First-principles data

| crystal | symmetry | method | computed VBM–CBM gap [eV] |
|---|---|---|---|
| aluminum monosulfide (AlS) | P6<sub>3</sub>/mmc, No. 194 | DD-RSH-CAM | 2.97 |